{"compound": "Mo2W2GeSi7", "space_group": "Cm, No. 8", "system": "neutral tungsten monovacancy (VW) (next to 2 Ge and 8 Si), 36 atoms/cell", "method": "vdW-DF3-opt1", "DOS near EF (about ±0.4 eV) [states/eV per atom]": 0.139}
{"compound": "intermetallic BaSrZn2", "space_group": "P4/mmm, No. 123", "system": "neutral strontium-on-barium antisite defect (SrBa), 32 atoms/cell", "method": "GGA-PBEsol", "DOS near EF (about ±0.4 eV) [states/eV per atom]": 0.728}
{"compound": "intermetallic Pd3Bi", "space_group": "Pmma, No. 51", "system": "phosphorus-for-bismuth substitution (PBi) (site 2 of 2), 1 out of 8", "method": "HSE", "DOS near EF (about ±0.4 eV) [states/eV per atom]": 0.353}
{"compound": "Mo2NbSe2Te4", "space_group": "P3m1, No. 156", "system": "iodine-for-tellurium substitution (ITe) (site 3 of 4), 1 out of 16", "method": "HSE", "remark": "doubtful: the cells may differ in a second way, such as a distortion that only some of them made, so their differences needn't come from the stated change", "DOS near EF (about ±0.4 eV) [states/eV per atom]": 0.301}
{"compound": "ZrCo3Si2", "space_group": "P6/mmm", "method": "LDA", "DOS near EF (about ±0.4 eV) [states/eV per atom]": 0.707}
{"compound": "α-FeSi2", "system": "platinum-for-silicon substitution (PtSi), 25% Pt doping", "method": "r²SCAN+SOC", "DOS near EF (about ±0.4 eV) [states/eV per atom]": 0.770}
{"compound": "calcium ruthenium zinc boride CaRu2Zn2B", "space_group": "P4/mmm, No. 123", "method": "r²SCAN", "DOS near EF (about ±0.4 eV) [states/eV per atom]": 0.596}
{"compound": "V6RhGa", "space_group": "Pm-3", "system": "neutral Ga vacancy, 32-atom cell", "method": "r²SCAN", "DOS near EF (about ±0.4 eV) [states/eV per atom]": 1.037}
{"compound": "calcium nitride Ca2N", "space_group": "R-3m, No. 166", "method": "optB86b-vdW", "DOS near EF (about ±0.4 eV) [states/eV per atom]": 0.307}
{"compound": "intermetallic Zr6CuBi2", "space_group": "P31m, No. 157", "method": "r²SCAN+SOC", "DOS near EF (about ±0.4 eV) [states/eV per atom]": 0.752}
{"compound": "Ga3In4Te6Se", "space_group": "P-1, No. 2", "method": "LDA", "DOS near EF (about ±0.4 eV) [states/eV per atom]": 0.449}
{"compound": "intermetallic ZrAg2In", "space_group": "P4mm, No. 99", "method": "r²SCAN", "DOS near EF (about ±0.4 eV) [states/eV per atom]": 0.560}